Computed values

## InSb (110) surface, otherwise clean, reaction H* + H* → H2(g) (recombinative desorption) at two top atoms that face each other across a trough (In-H and Sb-H), 1.80 nm² cell
RPBE//r2SCAN+rVV10 results
remark: r2SCAN+rVV10 missed its lab check on barriers
E$_a$: 0.50 eV
energy barrier of the reverse surface reaction, from adsorbed products: 1.31 eV

## 2×2 adatom structure of clean Ge(111), reaction SiH3Cl(g) → SiH3* + Cl* (dissociative adsorption; SiH3 goes to the Ge rest atom and Cl to the Ge adatom) at an adatom and the nearest rest atom (bare Ge and bare Ge), 1.66 nm² cell
rev-vdW-DF2//r2SCAN+rVV10 results
remark: r2SCAN+rVV10 missed its lab check on barriers
activation barrier relative to the adsorbed state: 0.40 eV
E$_{TS}$ relative to separated reactants: 0.08 eV
energy barrier of the reverse step: 0.84 eV
overall energy barrier (largest rise from any state to a later one): 0.40 eV

## hydroxylated monoclinic ZrO2(-111), with 2.3 terminal OH, 2.3 bridging OH and 2.3 H2O per nm², reaction O-H* + Zr(NMe2)4 → O-Zr(NMe2)3* + HNMe2 (first ligand exchange), 1.33 nm² cell
HSE06-D3(BJ)//r2SCAN+rVV10 results
remark: r2SCAN+rVV10 missed its lab check on barriers; a barrierless path may exist; a lower path may exist; other bonds change too
activation barrier relative to the adsorbed state: 0.03 eV
E$_{TS}$ relative to separated reactants: -1.65 eV
energy barrier of the reverse surface reaction, from adsorbed products: 0.20 eV

## Cl-covered Ge(001)-2×1, reaction H(g) + Cl* → HCl(g) (abstraction by a radical) at a surface Sn atom next to Ge, 2.56 nm² cell
HSE06-D3(BJ)//r2SCAN+rVV10 with a CCSD(T) cluster correction results
remark: r2SCAN+rVV10 missed its lab check on barriers
activation barrier relative to the adsorbed state: 0.15 eV
E$_{TS}$ relative to separated reactants: 0.13 eV
E$_b$,rev from an intermediate state: 1.51 eV
overall barrier height, largest energy difference between any state and a later, higher one, counting desorption: 0.26 eV

## amorphous SiO2 with 4.1 OH per nm², reaction O-H* + Si2Cl6 → O-Si(SiCl3)Cl2* + HCl (first ligand exchange; SiCl3 = trichlorosilyl), 1.45 nm² cell
RPBE//r2SCAN+rVV10 results
remark: r2SCAN+rVV10 missed its lab check on barriers; one patch of a glass that a learned potential made
activation barrier, largest rise from a minimum to a saddle: 1.06 eV
back-reaction barrier (largest minimum-to-saddle climb): 1.27 eV

## β-Si$_3$N$_4$(0001) (NH$_2$: 6.0 nm⁻², NH: 6.0 nm⁻²), etch step (*N)TiF3 + HCl(g) → *NH + TiClF3(g) (HCl breaking the last Ti-N back bond; once the site has reacted with 2 HF; Ti in place of the reacting Si atom; the site also has a dative bond to *NH; the site also has a dative bond to *NH2), 1.50 nm² cell
r2SCAN+rVV10 results
remark: this method missed its lab check on barriers; a higher saddle may lie on the way; a lower path may exist; a proton is already shared or passed in the adsorbed state; the reference surface relaxed to a lower form
activation barrier relative to the adsorbed reactants: 4.19 eV

## clean tantalum-terminated θ-TaN(0001) surface, etch step CHF3(g) → CF (on 3 Ta) + F (on 1 Ta) + F (on 3 Ta) + H (on 1 Ta), where that H hasn't left its own atom, but only leans on the surface (CHF3 breaking its C-F bond), 0.89 nm² cell
RPBE//r2SCAN+rVV10 results
remark: not checked against measurements; a structure isn't fully relaxed; its electronic state is in doubt; the surface is metastable, as it has a lower form
activation barrier relative to the adsorbed state: 0.92 eV
transition state energy with respect to the separated reactants: 1.19 eV
E$_b$,rev: 5.09 eV
overall barrier (largest rise from any state to a later one): 1.19 eV

## single-layer WS$_2$ sheet, etch step O3(g) → O (on 1 S) + O2 (near the surface, with no covalent bond to it) (O3 breaking its O-O bond), 1.39 nm² cell
rev-vdW-DF2//r2SCAN+rVV10 results
remark: not checked against measurements; a spin crossing wasn't calculated
activation barrier relative to the adsorbed state: 0.64 eV
transition state energy with respect to the separated reactants: 0.38 eV
overall barrier (largest rise from any state to a later one): 0.64 eV

## ZnO(10$\bar{1}$0) (wurtzite, P6_3mc, clean surface), etch step (*Cl)2(*O)2(*OH)Zn → the surface without it + ZnCl2(g) (ZnCl2 leaving; once the site has reacted with 2 HCl), 1.34 nm² cell
HSE06-D3(BJ)//r2SCAN+rVV10 results
remark: not checked against measurements; a higher saddle may lie on the way; the products lie above the transition state; the saddle covers only part of the step; the saddle may be that of another motion
E$_a$: 1.22 eV
overall activation barrier including desorption (largest uphill energy difference from any state to a later one): 3.37 eV

## H/GaN(000$\bar{1}$), with the reaction site excluded from the H coverage, reaction C2H5* + H* → C2H6(g) (recombinative desorption) at two neighbouring top atoms (N-C2H5 and N-H), H on three top atoms in four, 1.05 nm² cell
HSE06-D3(BJ)//r2SCAN+rVV10 results
remark: r2SCAN+rVV10 missed its lab check on barriers; a spin crossing wasn't calculated; its electronic state is in doubt
E$_a$: 4.14 eV
energy barrier of the reverse surface reaction, from adsorbed products: 0.27 eV

## hydroxylated bixbyite Y2O3(111), with 3.1 bridging OH per nm², etch step *Y + *OH + HF(g) + H2O(g) → *Y-F + H2O(g) + H2O(g) (HF turning OH into H2O, with H2O as the proton's relay), 1.94 nm² cell
ωB97M-V//r2SCAN+rVV10 results
remark: not checked against measurements; a lower path may exist
activation barrier relative to the adsorbed state: 0.39 eV
transition state energy with respect to the separated reactants: -0.95 eV
transition-state energy relative to the adsorbed products: 1.40 eV

## 2×1-reconstructed Si(100) with each dimer atom terminated by one H, reaction Si-H* + Co(iPr-amd)2 → Si-Co(iPr-amd)* + HiPr-amd (ligand exchange on a hydrogen-ended surface; iPr-amd = N,N'-diisopropylacetamidinato), 1.18 nm² cell
rev-vdW-DF2//r2SCAN+rVV10 results
remark: not checked against measurements; crowded by its periodic images
activation barrier relative to the adsorbed state: 0.65 eV
energy barrier of the reverse surface reaction, from adsorbed products: 0.85 eV

## Si0.5Ge0.5(100)-(2×1), with one H on each dimer atom, etch step (*Ge)2(*SiH)GeH + I(g) → (*Ge)2(*SiH)Ge• + HI(g) (I• taking H), 1.22 nm² cell
RPBE//r2SCAN+rVV10 results
remark: r2SCAN+rVV10 missed its lab check on barriers; a barrierless path may exist; a lower path may exist; no saddle was found; one random arrangement of the alloy; semilocal DFT tends to lower or remove radicals' barriers
activation barrier relative to the adsorbed state: 0.07 eV

## anatase TiO$_2$(001) with a terminal hydroxyl coverage of 4.7 OH/nm², reaction OH* + MeOH → OMe* + H2O (surface group's replacement), 1.28 nm² cell
r2SCAN+rVV10 results
remark: not checked against measurements
activation barrier relative to the adsorbed state: 0.42 eV
E$_{TS}$ relative to separated reactants: -0.41 eV
energy barrier of the reverse surface reaction, from adsorbed products: 0.21 eV
overall barrier height, largest energy difference between any state and a later, higher one, counting desorption: 0.61 eV

## 4H-SiC(000-1), with one H on each top C atom, etch step (*Si)3CH + CF3(g) → (*Si)3C• + CHF3(g) (CF3• taking H), 0.98 nm² cell
HSE06-D3(BJ)//r2SCAN+rVV10 with a CCSD(T) cluster correction results
remark: this method missed its lab check on barriers; on the hexagonally stacked one of this polytype's two terraces; semilocal DFT tends to lower or remove radicals' barriers
activation barrier relative to the adsorbed reactants: 0.31 eV
TS energy relative to isolated reactants: 0.16 eV
backward activation energy E$_a$,b (adsorbed products as reference): 0.73 eV
overall activation barrier including desorption (largest uphill energy difference from any state to a later one): 0.31 eV

## clean (110) face of GeO$_2$ in the tetragonal rutile structure, etch step *OH + *OH → *O + H2O(g) (H2O forming from OH and a neighbouring OH; once the site has reacted with 2 HF), 1.07 nm² cell
RPBE//r2SCAN+rVV10 results
remark: not checked against measurements; sensitive to the slab's thickness; the initial surface may have a lower form
E$_a$: 1.91 eV
backward activation energy E$_a$,b (adsorbed products as reference): 0.78 eV

## hydroxylated m-HfO$_2$($\bar{1}$11) slab carrying 2.3 terminal OH and 2.3 bridging OH groups per square nanometre, reaction O-H* + SnCl4 → O-SnCl3* + HCl (first ligand exchange), 1.31 nm² cell
RPBE//r2SCAN+rVV10 results
remark: r2SCAN+rVV10 missed its lab check on barriers; a lower path may exist
energy barrier relative to the adsorbed reactants: 1.06 eV
TS energy relative to isolated reactants: 1.14 eV
reverse energy barrier starting from an intermediate: 1.10 eV
largest energy rise from any state to any later state along the reaction coordinate, including product desorption: 1.14 eV

## ZnF$_2$(110) carrying one additional ZnF$_2$ formula unit, ligand transfer F* + SiCl2(CH3)2 → Cl* + SiFCl(CH3)2, which hands Cl to the added Zn atom (originally bonded to 5 F), 1.65 nm² cell
r2SCAN+rVV10 results
remark: this method missed its lab check on barriers
activation barrier relative to the adsorbed state: 0.17 eV
transition state energy with respect to the separated reactants: -0.88 eV
transition-state energy relative to the adsorbed products: 0.90 eV

## otherwise bare AlN(0001) with a 2x2 array of Al adatoms, reaction PH3(g) → PH2* + H* (dissociative adsorption; PH2 goes to the Al rest atom and H to the Al adatom) at an adatom and the nearest rest atom (bare Al and bare Al), 1.00 nm² cell
r2SCAN+rVV10 results
remark: this method missed its lab check on barriers; a lower path may exist; one fragment hasn't reached its own site
energy barrier relative to the adsorbed reactants: 0.67 eV
TS energy relative to isolated reactants: -0.73 eV

## Ta(110) with a terrace Br coverage of 0.8 nm⁻², etch step *Ta + *Br → TaBr(g) (the Ta is an adatom, and takes Br from the terrace), 1.23 nm² cell
RPBE//r2SCAN+rVV10 results
remark: not checked against measurements; a higher saddle may lie on the way; its electronic state is in doubt
E$_a$: 0.41 eV

## hydrogenated amorphous Si network (H$_{12}$Si$_{108}$) in which 10% of the atoms are H, reaction Si-H + NH3 → Si-NH2 + H2 of one molecule with one Si-H bond, at one 1.51 Å bond picked for a low product, with the attacked Si bonded to 1 H and 3 Si, and the leaving H to 1 Si
rev-vdW-DF2 on r2SCAN+rVV10 geometries results
remark: barely checked against measurements; a learned potential made the glass; probably about 0.2 eV too low, to judge by coupled cluster on molecules; the highest of 2 saddles
reaction barrier measured from the molecule's most stable state beside the bond: 0.68 eV

## Co(0001) clean surface, reaction Ti(NMe2)4 → Ti(NMe2)3* + NMe2* (dissociative adsorption), 0.84 nm² cell
r2SCAN+rVV10 results
remark: this method missed its lab check on barriers; crowded by its periodic images
activation barrier relative to the adsorbed state: 0.52 eV
E$_{TS}$ relative to separated reactants: -1.78 eV
energy barrier of the reverse step: 0.33 eV
overall energy barrier (largest rise from any state to a later one): 0.52 eV

## clean InAs(110) surface, reaction H2O(g) → OH* + H* (dissociative adsorption; OH goes to the In atom and H to the As atom) at two bonded surface atoms (bare In and bare As), 1.57 nm² cell
ωB97M-V//r2SCAN+rVV10 results
remark: r2SCAN+rVV10 missed its lab check on barriers
activation barrier relative to the adsorbed state: 1.75 eV
E$_{TS}$ relative to separated reactants: 0.91 eV
energy barrier of the reverse step: 0.67 eV

## Ti(0001) with a terrace F coverage of 7.6 nm⁻², etch step *TiF3 + *F → TiF4(g) (the Ti is an adatom, and takes F from the terrace), 1.19 nm² cell
r2SCAN+rVV10 results
remark: not checked against measurements; a higher saddle may lie on the way; r2SCAN+rVV10's magnetism here may be an artefact
E$_a$: 0.87 eV
transition-state energy relative to the adsorbed products: 0.39 eV
maximum energy climb along the path through desorption, from any state to a later one: 4.45 eV

## amorphous Zn2SiO4, reaction Zn-O + HF → Zn-F + H-O of one molecule with one Zn-O bond, at one 1.95 Å bond picked as typical, with the attacked Zn bonded to 4 O, and the leaving O to 1 Si and 2 Zn at angles of 109° and 135° to the bond
r2SCAN on r2SCAN+rVV10 geometries results
remark: barely checked against measurements; a learned potential made the glass; other bonds change too; probably about 0.2 eV too low, to judge by coupled cluster on molecules; the search is unsure in glasses with a metal; includes the molecule's move from another atom, where it may react more easily; the attacked bond doesn't fully break; a higher saddle may lie on the way
reaction barrier measured from the molecule's most stable state beside the bond: 0.98 eV

## clean InN(10$\bar{1}$0) surface, reaction N2H4(g) → N2H3* + H* (dissociative adsorption; N2H3 goes to the In atom and H to the N atom) at two top atoms that face each other across a trough (bare In and bare N), 1.61 nm² cell
r2SCAN+rVV10 results
remark: this method missed its lab check on barriers
activation barrier relative to the adsorbed state: 0.13 eV
E$_{TS}$ relative to separated reactants: -1.79 eV
energy barrier of the reverse step: 0.66 eV

## (01$\bar{1}$2) facet of InF$_3$, ligand transfer F* + GeCl4 → Cl* + GeFCl3, which hands Cl to a top In atom (originally bonded to 6 F), 1.17 nm² cell
RPBE//r2SCAN+rVV10 results
remark: r2SCAN+rVV10 missed its lab check on barriers
activation barrier relative to the adsorbed state: -0.12 eV
transition state energy with respect to the separated reactants: 0.74 eV
transition-state energy relative to the adsorbed products: 0.33 eV

## amorphous Si2N2O with 1.7 NH2, 3.4 OH and 3.4 NH per nm², etch step (*NH)(*O)SiF2 + HF(g) → (*NH)SiF3 + *OH (HF breaking the Si-O back bond; once the site has reacted with 1 HF), at the Si that starts bonded to F at 1.58, F at 1.60, O at 1.62 and N at 1.68 Å, whose 1.62 Å bond breaks, 1.18 nm² cell
HSE06-D3(BJ)//r2SCAN+rVV10 results
remark: r2SCAN+rVV10 missed its lab check on barriers; a higher saddle may lie on the way; its edge-sharing tetrahedra may be unusually reactive; one patch of a glass that a learned potential made; one site of one small amorphous model; the surface is metastable, as it has a lower form
activation barrier relative to the adsorbed reactants: 2.00 eV
TS energy relative to isolated reactants: 1.04 eV
E$_a$ (reverse): 1.17 eV